Simulation summary

| crystal | space group | theory | incompressibility [GPa] |
|---|---|---|---|
| MgTi₇V₇O₂₄(SO₄) | No. 1 | r2SCAN+U | 113 |